Calculated properties

rev-vdW-DF2 run on a parallel bilayer of GaS midway between AbbA BccB and AbbA CaaC stacking, sites lettered from the bottom, anions in capitals, doped by two symmetric gates, carriers at 300 K, atoms held fixed (remark: not checked against measurements) finished: electronic free energy relative to AbbA BccB stacking with 3×10¹³ holes per cm² = 13.69 meV per unit cell, electronic free energy relative to AbbA BccB stacking with 1×10¹³ holes per cm² = 13.51 meV per unit cell, electronic free energy relative to AbbA BccB stacking with 0.3×10¹³ holes per cm² = 13.39 meV per unit cell, electronic free energy relative to AbbA BccB stacking with no carriers = 13.33 meV per unit cell, electronic free energy relative to AbbA BccB stacking with 0.3×10¹³ electrons per cm² = 13.35 meV per unit cell, electronic free energy relative to AbbA BccB stacking with 1×10¹³ electrons per cm² = 13.39 meV per unit cell
rev-vdW-DF2 run on parallel GaSe bilayer at 50% of the interlayer displacement from AbbA BccB to AbbA CaaC stacking, sites lettered from the bottom, anions in capitals, doped by two symmetric gates, carriers at 300 K, atoms held fixed (remark: not checked against measurements) finished: electronic free energy relative to AbbA BccB stacking with 3×10¹³ holes per cm² = 14.84 meV per unit cell, electronic free energy relative to AbbA BccB stacking with 1×10¹³ holes per cm² = 14.61 meV per unit cell, electronic free energy relative to AbbA BccB stacking with 0.3×10¹³ holes per cm² = 14.46 meV per unit cell, electronic free energy relative to AbbA BccB stacking with no carriers = 14.39 meV per unit cell, electronic free energy relative to AbbA BccB stacking with 0.3×10¹³ electrons per cm² = 14.39 meV per unit cell, electronic free energy relative to AbbA BccB stacking with 1×10¹³ electrons per cm² = 14.36 meV per unit cell